Computed values

## Pa2CsCl8 (No. 2)
r2SCAN+rVV10 results
electron band mass: 13.00 m_0

## GeAsP (No. 4)
r2SCAN+rVV10 results
electron band mass: 0.28 m_0

## TlCs2As (No. 38)
r2SCAN+rVV10 results
electron band mass: 0.79 m_0

## HgCu2GeSe2S2 (No. 42)
DFT (r2SCAN) results
electron band mass: 0.10 m_0

## Mg2Rb3I2Br5 (No. 139)
r2SCAN+rVV10 results
electron band mass: 0.47 m_0

## HgAgLiBr4 (No. 74)
r2SCAN+rVV10 results
electron band mass: 0.27 m_0

## Rb2BaPaSe4 (P2/m)
r2SCAN+rVV10 results
electron band mass: 7.50 m_0

## Cd3(TeO3)2Br2 (C2/m)
r2SCAN+rVV10 results
electron band mass: 0.59 m_0

## PaBaRbSe4 (No. 107)
r2SCAN+rVV10 results
electron band mass: 4.20 m_0

## SnKRbBr4 (No. 107)
r2SCAN+rVV10 results
electron band mass: 0.27 m_0

## HfNiPb (F-43m)
DFT (r2SCAN) results
electron band mass: 0.54 m_0

## orthorhombic VSr2O4
r2SCAN+U results
electron band mass: 12.00 m_0

## C10H22MnN4O16P4 (No. 2)
r2SCAN+U+rVV10 results
electron band mass: 26.00 m_0

## PuFrO4 (No. 123)
DFT (r2SCAN) results
electron band mass: 1.70 m_0

## C7H3NO4Pb (No. 14)
r2SCAN+rVV10 results
electron band mass: 5.40 m_0

## NiGeTaO6 (No. 102)
r2SCAN+U results
electron band mass: 2.20 m_0